First-principles data

CuBS2 in I-42d, Zn substituting for Cu, 25% Zn
functional: r2SCAN
remark: doubtful
lattice parameter c: 9.026 Å

Mg2SiO4 in P-3m1, Mn substituting for Si, 1 in 6
functional: HSE06
calculated largest gap near EF: 3.122 eV
calculated HOMO-LUMO gap: 3.122 eV
M_tot per cell: 3 μ_B
maximum local spin moment: 2.555 μ_B
experiment: undoped Mg2SiO4 (forsterite, Pnma): optical gap 7.5 eV (single crystal, onset of absorption, possibly excitonic, band gap may be higher, optical transmission)

3R-LaCuO2, La-site Eu, substitution level 1/8
functional: PBEsol
M_tot per cell: 6 μ_B
maximum local spin moment: 6.178 μ_B

trirhenium nonachloride (ReCl3) in R-3m, Cl-site S (site 3 of 3), substitution level 1/18
functional: HSE06
M_tot per cell: 1 μ_B

MnFe5Ni in R3m
functional: MS0
remark: doubtful: it includes the strain energy of another functional's geometry
ΔHf: 0.17 eV/atom

MgCrO3(10-11) in R-3, film 8.2 angstroms in thickness
functional: HSEsol
CBM depth below vacuum: 4.14 eV

Hf5RhSb2 in I4/mcm
functional: SOGGA
remark: doubtful: it includes the strain energy of another functional's geometry
ΔHf: -0.61 eV/atom

In3Ga3As5Sb in Pmm2, Sb-site P, substitution level 1/4
functional: r2SCAN
energy of substitution: -0.55 eV